{"compound": "regular As-As bond with an added O atom near the Al2O3/As-terminated In0.5Ga0.5As(001) interface", "system": "1.2 Å deep in In0.5Ga0.5As, interface 1, top As-terminated In0.5Ga0.5As(001)/Al2O3 interface", "method": "r2SCAN", "remark": "one site in one model; one charge is only metastable; the passivant doesn't stay bonded at the defect; a nearby site is lower; a lower state of another sort isn't counted; includes a wider rearrangement of the stack; the same calculation in HSE06 missed its lab check", "(0/-1) charge transition level above the VBM of In0.5Ga0.5As [eV]": 0.93}
{"compound": "As vacancy near the heterointerface of In0.5Al0.5As grown pseudomorphically on In0.5Ga0.5As(001)", "system": "d_int = 3.7 Å in In0.5Ga0.5As (interface #1), 1NN shell: 2 Ga, 2 In", "method": "HSE06", "remark": "one site in one model; one charge is only metastable; the defect moves or rebonds away from this site; not converged with the cell's size; this method missed its lab check", "(-1/-3) charge transition level above the VBM of In0.5Ga0.5As [eV]": 1.08, "distance below the In0.5Ga0.5As CBM of the Fermi level at which charge states -1 and -3 have equal formation energy [eV]": -0.57, "(-1/-3) charge transition level above the VBM of In0.5Al0.5As [eV]": 1.31, "distance below the In0.5Al0.5As CBM of the Fermi level at which charge states -1 and -3 have equal formation energy [eV]": 0.03, "(-2/-3) charge transition level above the VBM of In0.5Ga0.5As [eV]": 0.99, "distance below the In0.5Ga0.5As CBM of the Fermi level at which charge states -2 and -3 have equal formation energy [eV]": -0.48}
{"compound": "In vacancy near the heterointerface of In0.5Ga0.5As grown pseudomorphically on InP(001)", "system": "2.2 Å inside the In0.5Ga0.5As layer from interface no. 1, 4-fold As coordination", "method": "TASK", "remark": "one site in one model; a nearby site is lower; a lower state of another sort isn't counted; the defect moves or rebonds away from this site; the same calculation in HSE06 missed its lab check", "(+1/-3) charge transition level above the VBM of In0.5Ga0.5As [eV]": 0.42}